DFT results

Al3SbAs2 [I-4m2] by r2SCAN meta-GGA → formation enthalpy -0.47 eV/atom